Computed values

* CsCl-type LuPd: r2SCAN + SOC (remark: not checked against measurements) square of the Drude plasma energy, (ħω_p)² 49.6 eV²
* hexagonal Ti5Si3: r²SCAN (remark: not checked against measurements) square of the intraband plasma energy along the a axis 5.07 eV², squared Drude plasma frequency (ħω_p)² along c 9.47 eV²
* OsSi (space group Pm-3m): GGA-PBEsol (remark: not checked against measurements) square of the Drude plasma energy, (ħω_p)² 38.5 eV²
* hcp Ru (space group P6_3/mmc, no. 194): GGA-PBEsol (remark: not checked against measurements) square of the intraband plasma energy along the a axis 73.2 eV², squared Drude plasma frequency (ħω_p)² along c 91.9 eV²
* tetragonal Pd2Be (space group I4/mmm, no. 139): r²SCAN (remark: not checked against measurements) square of the intraband plasma energy along the a axis 54.6 eV², squared Drude plasma frequency (ħω_p)² along c 43.7 eV²
* CaCu5-type SrCu5 (space group P6/mmm, no. 191): r²SCAN (remark: not checked against measurements) square of the intraband plasma energy along the a axis 23.8 eV², squared Drude plasma frequency (ħω_p)² along c 56.8 eV²
* LiRhIn2 (space group Fm-3m): GGA-PBEsol (remark: not checked against measurements) square of the Drude plasma energy, (ħω_p)² 49.4 eV²
* cubic LiNi2Si (space group Fm-3m, no. 225): r²SCAN (remark: not checked against measurements) square of the Drude plasma energy, (ħω_p)² 48.7 eV²
* hcp Zn: r²SCAN (remark: not checked against measurements) square of the intraband plasma energy along the a axis 73.5 eV², squared Drude plasma frequency (ħω_p)² along c 108 eV²
* Mo (space group Im-3m): GGA-PBEsol (remark: not checked against measurements) square of the Drude plasma energy, (ħω_p)² 78.0 eV²
* B19 MoIr (space group Pmma): r²SCAN (remark: not checked against measurements) square of the intraband plasma energy along the a axis 50.6 eV², squared Drude plasma frequency (ħω_p)² along b 52.6 eV², squared Drude plasma frequency (ħω_p)² along c 43.2 eV²
* cubic Cu2HfIn (space group Fm-3m, no. 225): RPBE (remark: not checked against measurements) square of the Drude plasma energy, (ħω_p)² 28.0 eV²